DFT results

cubic YMg(110)/rhombohedral Ga₂O₃(011̄2) was studied in r2SCAN+rVV10, where its shortest interatomic distance across the interface equals 2.03 Å and its interface dipole potential equals 0.04 eV. 1L WS₂ in contact with Cd(101̄0) was studied in r2SCAN+rVV10 with HSE06 band edges (remark: this method failed a lab check: a barrier's change between two contacts, against spectra), where its Schottky barrier height for electrons equals 0.496 eV and its Schottky barrier height for holes equals 1.571 eV.